Computed values

Calculations on monoclinic HfWO4 in Pc (under +4.5% shear between [001] and [010]) with DFT (r2SCAN) yield a mean nearest-neighbour distance of 2.039 Å, a d_min(W–first shell) of 1.965 Å and a distance from W to its farthest first-shell neighbor of 2.193 Å.
Calculations on hexagonal Zr5CuPb3 in P6_3/mcm (biaxially strained by +1% in the (10-10) plane, cell otherwise fixed) with DFT (PBE) yield a mean nearest-neighbour distance of 2.881 Å, a d_min(Pb–first shell) of 3.000 Å and a distance from Pb to its farthest first-shell neighbor of 3.750 Å.